With r2SCAN, we obtain for cubic scandium trialuminide (Al₃Sc) (No. 221) (L12 structure, confined uniaxial strain perpendicular to (100), laterally clamped cell) (remark: past the first instability in r2SCAN) a d(Al–Al) (most elongated Al–Al bond, tensile strain ε = 15%) of 3.111 Å, a d(Al–Al) (most elongated Al–Al bond, tensile strain ε = 18%) of 3.158 Å, a d(Al–Al) (most elongated Al–Al bond, tensile strain ε = 21%) of 3.204 Å, a d(Al–Al) (most elongated Al–Al bond, tensile strain ε = 24%) of 3.252 Å, a d(Al–Al) (most elongated Al–Al bond, tensile strain ε = 27%) of 3.300 Å and a d(Al–Al) (most elongated Al–Al bond, tensile strain ε = 30%) of 3.348 Å.